| Formula | Symmetry | Functional | Formation energy [eV per atom] |
|---|---|---|---|
| KCdBr2F | P21/m | r²SCAN+rVV10 | -1.85 |